Simulation summary

crystal	space group	theory	result
CKO7PTi	P2_1	r2SCAN + SOC	magnitude of the valence-band spin splitting 0.00 meV; conduction-band spin splitting 3 meV
Li2O2	P4_2/mnm	r2SCAN + SOC	magnitude of the valence-band spin splitting 0.00 meV; valence-band spin-splitting constant 0.00 eV Å; conduction-band spin splitting 0.00 meV; coefficient α of the linear-in-k spin splitting in the conduction band 0.00 eV Å